First-principles data

compound, space group, case, theory, remark, result
the reaction SiN(C(CH3)(NCH(CH3)2))(CH(CH3)2)* → iPr-amd* + Si* on Ni/Si-terminated NiSi(111), -, "iPr-amd: N,N'-diisopropylacetamidinate", rev-vdW-DF2, "the barrier may be too low, as DFT didn't follow the whole path", "breaking N-Si bond distance at the TS 2.61 Å; imaginary frequency of the transition state (magnitude, rigid slab) 41 cm-1; q_ads(TS), net Bader charge -0.55 e; ZPE correction to E_a,fwd -0.06 eV"
"loss of one F atom from adsorbed PF₃ to the Al/Ni-terminated NiAl(110) surface, leaving PF₂* and F*", -, -, RPBE//rev-vdW-DF2, not checked against measurements, "reaction energy relative to isolated adsorbed species, without coadsorbate interactions -0.08 eV"
free pair of neutral hafnium and tungsten atoms, -, "lowest state found, classical two-body scattering using the repulsive portion of V(R), COM collision energy", scalar-relativistic ωB97M-V, not checked against measurements, σ_m at 100 eV 4.94 Å²; σ_m at 300 eV 3.39 Å²; σ_m at 1000 eV 2.08 Å²; σ_m at 3000 eV 1.25 Å²
gaseous LaCp2(CF3), -, -, PBE0-D3(BJ), -, "shortest center-to-ligand La-C distance 2.550 Å; longest La-C bond length, centre to ligand 2.796 Å; central La atomic charge from intrinsic atomic orbitals 1.13 e; central-atom La charge from Bader charge analysis 1.92 e"
amorphous InZnO_x (In/Zn = 1/2), -, "O atom (bonded to 3 In and 1 Zn; 3.09 Å from the defect) at an O vacancy holding one H (charge -1; as H on metal; the missing O was bonded to 2 In and 2 Zn; nearest metals Zn at 1.9 Å, Zn at 2.0 Å, In at 2.2 Å, In at 2.4 Å and Zn at 3.3 Å)", r2SCAN meta-GGA, "not checked against measurements; a learned potential made the glass; it may ionize in a larger cell; metals trap two of the electrons, and in HSE06 such forms are almost never as stable as charge +1; without the cell's charged background, about 0.2 eV higher per unit of positive charge; with the core hole its sign may differ", initial-state ΔBE(O 1s) vs. the O mean in the defect-free film 0.08 eV; defect-induced initial-state shift in the O 1s binding energy of the same atom 0.14 eV
monoclinic HfO₂(001) slab supported on non-crystalline SiO₂, -, O atom (bonded to 3 Si at 1.82 to 1.83 Å; 5.0 Å from the defect's centre; 3.3 Å into the amorphous SiO2 from the interface) at an O vacancy (charge +2; 0.5 Å into the monoclinic HfO2 from the interface) in a stack, HSE06 ΔSCF, atoms' shifts narrowly missed their lab check; one small model of the interface; atoms move off their sites; not converged with the cell's size, "E_B(O 1s, with defect) − E_B(O 1s, same atom without defect) 2.60 eV"
an isolated pair of neutral Pd and In atoms, -, "lowest electronic state found, relative to the separate atoms", scalar-relativistic Hartree-Fock, not checked against measurements, interaction potential at an internuclear distance of 0.8 Å 625.8 eV; interaction potential at an internuclear distance of 0.9 Å 391.9 eV; interaction potential at an internuclear distance of 1 Å 253.6 eV; interaction potential at an internuclear distance of 1.1 Å 165.6 eV; interaction potential at an internuclear distance of 1.2 Å 109.4 eV; interaction potential at an internuclear distance of 1.3 Å 72.68 eV
the reaction O2* → 2 O* on Rh(111) precovered with 2.0 CH2CHCH2 per nm², -, 1.01 nm² cell, RPBE//rev-vdW-DF2, the clean surface's value is doubtful, "transition-state destabilization relative to the clean surface, both energies referenced to the gas (positive = less stable) -0.05 eV"
α-cristobalite SiO2(101) with 4.9 single silanols per nm², -, "reaction O-AlMe(OiPr)* + H2O + H2O → O-Al(OH)(OiPr)* + CH4 + H2O (co-reactant's ligand exchange; following O-H* + AlMe2(OiPr) → O-AlMe(OiPr)* + CH4; the grafted Al is bonded to one O and one OH of the surface), 1.63 nm² cell", r2SCAN+rVV10, -, Bader charge of reacting Al (TS) 2.55 e; Bader charge of reacting C (TS) -0.72 e
"bare Si(100), with buckled dimers (p(2×2))", -, "C atom (bonded to O, and to Si of the surface) of intact adsorbed CO, coverage 0.85 per nm²", r2SCAN ΔSCF on r2SCAN+rVV10 geometries, not checked against measurements, initial-state contribution to the carbon 1s chemical shift from carbon bonded to oxygen in CO vapour 1.72 eV
gaseous ZrMe2⁻, -, "doublet, anion of: dimethylzirconium", ωB97X-D3(BJ), -, Zr–C distance (center to ligand) 2.242 Å; θ(C–Zr–C) 133 °
β-Si₃N₄(0001) slab capped with 6.0 NH₂/nm² and 6.0 NH/nm², -, "etch step (*N)SnF3 + HCl(g) → *NH + SnClF3(g) (HCl breaking the last Sn-N back bond; once the site has reacted with 2 HF; Sn in place of the reacting Si atom; the site also has a dative bond to *NH; the site also has a dative bond to *NH2), A_cell = 1.50 nm²", rev-vdW-DF2//r2SCAN+rVV10, r2SCAN+rVV10 missed its lab check on barriers; a higher saddle may lie on the way; the saddle covers only a later part of the step, "activation energy E_a with respect to the adsorbed reactant state 0.75 eV; barrier height relative to the separated reactants 0.21 eV; effective barrier (largest energy rise from an earlier to a later state along the pathway, including desorption) 1.71 eV"
wurtzite AlN, P63mc, "Sb on Al's site, charge +2, no free-carrier scattering, 1e20 defects/cm³, averaged over directions", r2SCAN + T-matrix and Boltzmann transport, this method missed its lab check on dopants that give free carriers, phonon thermal conductivity at room temperature with the defect's mass mismatch but unchanged force constants 140 W/m·K
amorphous InGaZnO4 of low density (5.53 g/cm³), -, "H atom (of a hydroxyl; nearest O at 0.967 and 2.27 Å; its O has Zn at 1.96 Å (which has 5 O), In at 2.12 Å (4 O)) at interstitial H (charge -1; as a hydroxyl; nearest metals Zn at 2.4 Å, Ga at 2.5 Å, In at 2.5 Å, In at 2.8 Å and Ga at 3.2 Å)", r2SCAN meta-GGA, "such values missed their lab check, which had only other elements; a learned potential made the glass; metals trap two of the electrons, and in HSE06 such forms are almost never as stable as charge +1; includes a lasting rearrangement of the glass", C_Q (e²qQ/h) of ²H 0.295 MHz; asymmetry parameter of the nuclear quadrupole interaction 0.03
aqueous cleavage of the Si-Si bond of SiF-Si across the dimer of a nine-atom cage cut from Si(100) and capped with H (a cluster model of silicon) by F⁻, -, "associative alternative to the lowest reaction path identified, at 1 M etchant with 3 more explicit waters", PBE0-D3(BJ)/SMD//B3LYP-D4, "this method missed its lab check; rough, as a constrained structure stands in for a saddle", "ΔG‡(25 °C, largest rise from reactants or any earlier minimum) 53.9 kJ/mol"
"freestanding (101)-oriented HfO₂ thin film 8 cation layers thick, cut from the ferroelectric orthorhombic Pca2_1 phase", -, "P ∥ c, F⁻(ads) on the P+ face and substitutional F_O on the P− face, 1 of each per 36 Å² cell", r2SCAN+rVV10, not checked against measurements, interlayer relaxation between cation layers 1 and 2 relative to the bulk (numbered from the positive polar surface) -8.8 %; interlayer relaxation between cation layers 2 and 3 relative to the bulk (numbered from the positive polar surface) 0.8 %; interlayer relaxation between cation layers 3 and 4 relative to the bulk (numbered from the positive polar surface) 0.2 %; interlayer relaxation between cation layers 4 and 5 relative to the bulk (numbered from the positive polar surface) 0.4 %; interlayer relaxation between cation layers 5 and 6 relative to the bulk (numbered from the positive polar surface) -1.9 %; interlayer relaxation between cation layers 6 and 7 relative to the bulk (numbered from the positive polar surface) 5.7 %
exchange reaction TiCl₄(g) + Al(C₂H₅)₃(g) → Ti(C₂H₅)Cl₃(g) + Al(C₂H₅)₂Cl(g), -, -, PW6B95-D3(BJ)//ωB97X-D3(BJ), not checked against measurements, H(products) − H(reactants) at 298 K -34.1 kJ/mol
"Mo (110), bare", -, "reaction MoCl5 → MoCl5* (between the inhibitors) at a full inhibitor layer of butanal (bound by butanal → C4H7O* + ½ H2; 5.9 per nm²), in-plane cell area 1.54 nm²", r2SCAN+rVV10, "not checked against measurements; the adsorbed precursor is ionized, so this holds only at about one per cell; the inhibitors move aside, over an unknown barrier; the top may be a constrained point on the way into the layer", reaction barrier from the adsorbed state 1.05 eV
reaction Ti(CH3)2Cp2* → Ti(cyclo[CCHCHCHCH])(CH3)2(Cp)* + H* on Si-terminated TiSi(210) (axes b < c < a), -, -, optB88-vdW//rev-vdW-DF2, the same calculation in rev-vdW-DF2 missed its lab check, activation barrier relative to the adsorbed reactant 1.22 eV; transition-state energy referenced to the vapour-phase reactant 0.04 eV
Σ27 (552)[1-10] symmetric tilt grain boundary in fcc Al, -, -, r2SCAN + Landauer transport, this method missed its lab check, areal resistance 0.442 fΩ m²; average electron reflection coefficient 37.9 %; Landauer–Büttiker conductance per unit area 0.8562 ×10¹⁵ S/m²
head-to-tail 90° (101) domain wall in tetragonal PbTiO₃ containing a substitutional F_O defect, -, "defect of charge +1 located at (0, 0.5, 0.5) in the paraelectric parent cell, one per 89 Å² of wall area", r2SCAN+rVV10, "not checked against measurements; the periodic cell distorts the wall's potential step; uncorrected for its images' field, which can attract the wall", E_b to the domain wall (positive if attractive) 0.032 eV; absolute value of the defect energy difference between the two domains 0.012 eV
bare (100)-oriented copper surface, -, "ordered monolayer of the thiol C12H10S (R-SH → RS* + ½ H2, R = biphenyl-4-yl), coverage 4.51 molecules nm⁻², 2 per surface cell", rev-vdW-DF2, not checked against measurements, bare-surface work function Φ_0 4.81 eV
gas-phase dissociation Co(NMe2)2 → Co(NMe2) + NMe2, -, -, PBE0-D3(BJ)//ωB97X-D3(BJ), not checked against measurements; a ground state's spin is unsure; an electronic state is unsure, bond dissociation energy (BDE) at 0 K 2.95 eV
gas-phase reaction AlH2(iPr-amd) → AlH2(CH3) + CH3CH(CH3)NCNCH(CH3)CH3, -, "iPr-amd: N,N'-diisopropylacetamidinate", transition-state theory on CCSD(T)//PBE0-D3(BJ) with Lindemann falloff, "the same calculation in ωB97M-V missed its lab check on main-group rates; the saddle lies below the separated products; a bond opens before this saddle, over an unknown barrier", decadic logarithm of the maximum rate coefficient in s⁻¹ at 300 °C in 100 Pa of N₂ -9.6
the gas-phase dissociation SnHI3⁻ → SnHI2⁻ + I, -, -, ωB97M-V//ωB97X-D3(BJ), not checked against measurements, dissociation energy at 0 K 1.31 eV
amorphous In-Ga-Zn oxide (In:Ga:Zn = 3:2:1), -, "O atom (bonded to 2 In and 1 Ga; 2.00 Å from the defect) at interstitial H (charge +1; as a hydroxyl; nearest metals In at 2.6 Å, Ga at 2.6 Å, In at 2.8 Å, In at 3.1 Å and In at 3.1 Å)", HSE06 on r2SCAN geometries, such values missed their lab check; a learned potential made the glass; includes a lasting rearrangement of the glass, C_Q(¹⁷O) 4.87 MHz
bare (0001)-oriented ruthenium surface, -, "surface Ru atom (bonded to 9 Ru, and to S of the adsorbate; level with the adsorbate-free surface's top heavy atom; one of 2 alike) beside reacted BuSH (split into C4H9S (on Ru) and H (on Ru)), 0.99 nm⁻² coverage", r2SCAN on r2SCAN+rVV10 geometries, other products may be lower, "Bader charge on Ru in the ground state 0.04 e; Bader atomic charge q(Ru) in the core-hole final state, hole charge counted -0.24 e"
amorphous Ga2O3, -, "Ga atom (bonded to 4 O; to 5 O without the defect; 2.78 Å from the defect) at interstitial H (charge -1; as a hydroxyl; nearest metals Ga at 2.6 Å, Ga at 2.6 Å, Ga at 2.8 Å, Ga at 2.9 Å and Ga at 3.1 Å)", HSE06 on r2SCAN geometries, "such values missed their lab check; a learned potential made the glass; metals trap two of the electrons, and in HSE06 such forms are almost never as stable as charge +1; includes a lasting rearrangement of the glass", ⁷¹Ga quadrupolar coupling constant C_Q 26.2 MHz
the reaction AlH2(Me-amd)* → AlH2* + Me-amd* on Ir(111), -, "Me-amd: N,N'-dimethylacetamidinate", harmonic transition-state theory on RPBE//rev-vdW-DF2, a bond is so stretched that an adsorbate may be little more than its pieces, log₁₀ of the forward rate constant k_f (s⁻¹) at 200 °C -6.4; log₁₀ of the forward rate constant k_f (s⁻¹) at 300 °C -3.6; log₁₀ of the forward rate constant k_f (s⁻¹) at 400 °C -1.6; base-10 logarithm of the per-site reverse rate constant in s⁻¹ at 300 °C and unit coverages 8.8
HfZrO₄, Pc, "point defect Ge_Hf, polar orthorhombic phase, Hf and Zr in alternate (001) planes, charge -1, spin 1/2, about C1 symmetry, nucleus: O with 1 Ge at 1.85 Å and 2 Zr at 2.06 to 2.21 Å, 1.85 Å from the atom with the most spin", HSE06 hybrid DFT, this charge is never the stable one, isotropic ¹⁷O hyperfine constant A_iso -25.4 MHz; electron–nuclear dipolar coupling constant T for ¹⁷O (A∥ = A_iso + 2T) -7.51 MHz; e²qQ/h for ¹⁷O -4.31 MHz; nuclear quadrupole coupling asymmetry η 0.62; integrated spin magnetization in the atom's Voronoi volume 0.044 electrons; net s-electron spin within the atom's projector augmented-wave sphere 0.003 electrons
gas-phase reaction Ir(acac)(chd) + H2 → IrH(chd) + Hacac, -, "acac: acetylacetonato, chd: 1,3-cyclohexadiene", ωB97M-V//PBE0-D3(BJ), not checked against measurements, "molar enthalpy of reaction, Δ_rH_m, at 298 K 158.2 kJ/mol; ΔG_r at 298 K and 1 bar 133 kJ/mol; ΔG_r at 500 K and 1 bar 115 kJ/mol; ΔG_r at 700 K and 1 bar 97 kJ/mol"
the gas-phase reaction Ru(C6H6)(chd) → Ru(C6H6) + chd, -, "chd: 1,3-cyclohexadiene", a collision-limit estimate on r2SCAN-D4//PBE0-D3(BJ), not checked against measurements, upper-limit estimate of log10(k_∞ / s⁻¹) at T = 200 °C -19.3; upper-limit estimate of log10(k_∞ / s⁻¹) at T = 300 °C -12.4; upper-limit estimate of log10(k_∞ / s⁻¹) at T = 400 °C -7.6